{"formula": "GaAl2Se3Br2", "sg": "P-3m1", "case": "element: Se", "xc": "r²SCAN, with a core hole", "mean Se 3d5/2 core-level binding energy from core-hole calculations [eV]": 54.97, "span of 3d5/2 XPS binding energies over all selenium sites [eV]": 2.15}
{"formula": "monoclinic TiH2Se3", "sg": "P2_1", "case": "element: Se", "xc": "r²SCAN, with a core hole", "mean Se 3d5/2 core-level binding energy from core-hole calculations [eV]": 53.98, "span of 3d5/2 XPS binding energies over all selenium sites [eV]": 2.08}
{"formula": "BiSeBr", "sg": "Pnma", "case": "element: Se", "xc": "r²SCAN, with a core hole", "mean Se 3d5/2 core-level binding energy from core-hole calculations [eV]": 52.76, "span of 3d5/2 XPS binding energies over all selenium sites [eV]": 0.00}